Simulation summary

LiMgIn2 (space group I4/mmm, no. 139) was studied in PBEsol, where its formation energy equals -0.22 eV per atom.

Within r2SCAN+rVV10, AgSbS2 (space group C2/c, no. 15) is found to have a density of 5.61 g/cm³, an energy above competing phases of 22 meV/atom and a cohesive energy of 3.27 eV/atom. As measured, AgSbS2 (miargyrite, C2/c) has a density of 5.2 g/cm³.

Within PBEsol, Li3Ag3In2 (space group R3m, no. 160) is found to have a ratio of the highest to the lowest resistivity by direction of 1.19, a phonon-limited resistivity at 300 K along the best direction of 9.29 μΩ cm, a resistivity at 300 K of a square wire 8 nm wide of 20.8 μΩ cm, a Drude lifetime of the electrons at 300 K of 9.7 fs, a plasma energy in PBEsol of 7.15 eV and a phonon-limited resistivity at 77 K by Ziman's formula of 1.96 μΩ cm.

LiYGe (space group P-62m, no. 189) was studied in r2SCAN, where its spin polarisation of the current, negative for the minority spin equals 0.0 %.